DFT results

r2SCAN+rVV10 gives demicheleite-(Cl) (BiSCl) (Pnma) (-4.5% uniaxial strain along [010]) a direction-averaged hole mass mh (harmonic mean) of 0.719 m0.

DFT (r2SCAN) gives a 2D slab of CuNiO4 (+2% biaxial strain in its plane) a net spin moment of 0.17 Bohr magnetons per atom.

GFN1-xTB (tight binding) predicts that Si5GeN8 (Cc) (+2% biaxial strain in the (001) plane, other dimensions held) (remark: doubtful) has a direction-averaged hole mass mh (harmonic mean) of 2.498 m0.

DFT-PBEsol predicts that Fe (Fm-3m) (remark: doubtful) has a stiffness matrix element C44 of 267.0 GPa, a Poisson's ratio from the Hill-averaged bulk and shear moduli of 0.252, a longitudinal sound velocity vl (polycrystalline) of 7.803 km s⁻¹, a transverse elastic wave velocity in the polycrystal of 4.490 km s⁻¹ and a Debye temperature derived from elastic moduli of 692.6 K. Experimentally, Fe (Im-3m) has a Poisson's ratio of 0.28 (welded), a longitudinal speed of sound of 5.85 km/s (plate (bulk) velocity), a transverse speed of sound of 3224 m/s (293 K) and a Debye temperature of 457 K (calorimetric, from low-temperature heat capacity).

WC gives NaMoO2 (R-3m) (+2.4% biaxial strain in the (0001) plane, other dimensions held) a DOS near EF (about ±0.2 eV) of 0.302 states/eV per atom and an average electron speed at the Fermi level of 5.944 10⁵ m/s.

rSCAN predicts that NaAgIBr (R3m) has a calculated lowest direct bandgap of 2.578 eV.

hybrid DFT (HSE06) predicts that Cs3AlF6 (Fm-3m) has a calculated lowest direct bandgap of 8.289 eV.

DFT-PBE gives ordered Sn0.5Ge0.5Te (Cm) an average volume per atom of 31.5 Å3/atom.